rhombohedral LiSc2TaO6 (space group R3, rhombohedral), +2.25% equibiaxial strain in (0001), other strain components zero by G0W0+BSE -> binding energy of the lowest direct exciton 1.140 eV, energy of the lowest bright exciton 5.138 eV, refractive index at 589 nm with excitons 2.111
tetragonal LaTaO4 (space group I41/a, tetragonal), 1.5 GPa by HSE06+BSE (remark: doubtful) -> binding energy of the lowest direct exciton 0.904 eV, energy of the lowest bright exciton 5.670 eV, refractive index at 589 nm with excitons 2.129
LiN3 (space group I4/mcm) by HSE06+BSE -> binding energy of the lowest direct exciton 1.560 eV, refractive index at 589 nm with excitons 1.976
M'-YTaO4 (space group P2/c), +1.5% shear strain between [010] and [100] by HSE06+BSE -> binding energy of the lowest direct exciton 1.109 eV, energy of the lowest bright exciton 5.500 eV, refractive index at 589 nm with excitons 2.183
Ca2Nb2O7 (space group C2/m) by HSE06+BSE -> binding energy of the lowest direct exciton 1.552 eV, energy of the lowest bright exciton 4.336 eV, refractive index at 589 nm with excitons 1.979; vs observed: Ca2Nb2O7 (phase not stated): refractive index 1.97 (single crystal, least principal value)
tetragonal BaSrMo2O8 (space group I-4m2, tetragonal) by HSE06+BSE -> binding energy of the lowest direct exciton 2.150 eV, energy of the lowest bright exciton 3.654 eV, refractive index at 589 nm with excitons 1.858
orthorhombic KBa2BiO5 (space group Immm, orthorhombic) by G0W0+BSE -> binding energy of the lowest direct exciton 0.948 eV, energy of the lowest bright exciton 3.234 eV, refractive index at 589 nm with excitons 2.022
rhombohedral BaLa2SnO6 (space group R3, rhombohedral) by HSE06+BSE (remark: doubtful) -> binding energy of the lowest direct exciton 0.490 eV, refractive index at 589 nm with excitons 2.075